DFT results

Compound	Space group	System	Functional	Remark	Result
ZnWF6	R-3	neutral W vacancy, 32-atom cell	LDA+U	-	density of states N(E) averaged over approximately E_F ± 0.4 eV 0.667 states/eV per atom
MnPd7	Fm-3m	-	r²SCAN	not the ground state	density of states N(E) averaged over approximately E_F ± 0.4 eV 0.920 states/eV per atom; spin polarisation of the electronic states near the Fermi level -29.96 %; maximum local spin moment 4.212 μ_B